Simulation summary

Within DFT (LDA), the (001) surface plane of potassium (Im-3m) (13.0 Å film) (remark: doubtful: the k-mesh, or the interpolation on it, may be too coarse) is found to have a density of states within about 0.2 eV of the Fermi level of 0.800 states/eV per atom.

The (10-10) surface plane of Pb₄S₃Se (R-3m) (3.7 Å film) was studied in DFT-PBE, where its surface energy equals 0.38 J/m².